First-principles data

compound; space group; system; functional; remark; result
Cr5Al4Si (chromium aluminum silicide); P4/mmm; -; r2SCAN; -; lowest optical phonon at the zone centre (negative if imaginary) 76.73 cm⁻¹
W4Rh intermetallic; I4/m; -; PBEsol; -; lowest optical phonon at the zone centre (negative if imaginary) 106.2 cm⁻¹
tungsten silicide (WSi2); Fddd; -; PBEsol; -; lowest optical phonon at the zone centre (negative if imaginary) 160.5 cm⁻¹
Sc3Co intermetallic; P63/mmc; -; PET-OMat-S (machine-learned potential); -; lowest optical phonon at the zone centre (negative if imaginary) -131.8 cm⁻¹
ordered Mg0.2Cd0.2Zn0.6S; R3m; -; r2SCAN; -; "lowest optical phonon at the zone centre (negative if imaginary) 34.80 cm⁻¹; lattice thermal conductivity across the c axis at 300 K 11.68 W/(m K); mean lattice thermal conductivity at 300 K with a single isotope of each element 9.919 W/(m K)"
LuGdO4 (lutetium gadolinium oxide); Cm; -; SevenNet-0 (machine-learned potential); -; lowest optical phonon at the zone centre (negative if imaginary) 88.07 cm⁻¹
MnCd3O4 (manganese cadmium oxide); Pmmm; -; MACE-MPA-0 (machine-learned potential); not the ground state; lowest optical phonon at the zone centre (negative if imaginary) 83.26 cm⁻¹
AlB2; P6/mmm; -; MACE-MPA-0 (machine-learned potential); -; lowest optical phonon at the zone centre (negative if imaginary) 245.0 cm⁻¹
TiSn2SSe5; P3m1; -; rVV10; doubtful: differences from other cells or methods may come from unequal k-meshes, smearings or other settings; lowest optical phonon at the zone centre (negative if imaginary) 20.01 cm⁻¹
β-plumbic oxide; P42/mnm; +2.4% biaxial strain in the (100) plane; PBEsol; -; lowest optical phonon at the zone centre (negative if imaginary) 66.77 cm⁻¹
anatase titanium(IV) oxide; -; +1.6% uniaxial strain along [001], other dimensions held; PBEsol; -; lowest optical phonon at the zone centre (negative if imaginary) 128.7 cm⁻¹
BaGeAs2O8; C2/m; +1% biaxial strain in the (001) plane, other dimensions held; HSE06; -; lowest optical phonon at the zone centre (negative if imaginary) 49.62 cm⁻¹